ZnNbF6 (zinc niobium fluoride) in P312, +2.4% biaxial strain in (0001), no Poisson relaxation / PBEsol / density of states within about 0.2 eV of the Fermi level 1.643 states/eV per atom / energy relative to the unstrained cell 4.567 meV/atom / mean in-plane stress, positive in tension 1.960 GPa
Zr3Pt2 intermetallic in P-3m1 / PBEsol / bulk modulus 135 GPa